[DD-PBE0 on HSE06 geometries] wurtzite GaN (P63mc), interstitial H next to interstitial N, charge +1, spin 1/2, about C1 symmetry, nucleus: Ga with 4 N at 1.89 to 1.99 Å, 2.73 Å from the atom with the most spin: ⁶⁹Ga quadrupole coupling constant = 49.6 MHz, net unpaired spin inside the atomic Voronoi polyhedron = 0.022 electrons